DFT results

* non-crystalline InGaZnO₄ formed by cooling at 3 kelvin per picosecond, O atom (bonded to 1 In, 1 Ga and 1 Zn; 3.15 Å from the defect) at interstitial H (charge -1; as H on metal; nearest metals Zn at 1.7 Å, Ga at 1.8 Å, Ga at 3.0 Å, Zn at 3.3 Å and Ga at 3.3 Å): HSE06 on r2SCAN geometries (remark: such values missed their lab check; a learned potential made the glass; usually not the lowest form at this charge; includes a lasting rearrangement of the glass) quadrupole coupling C_Q of ¹⁷O 5.42 MHz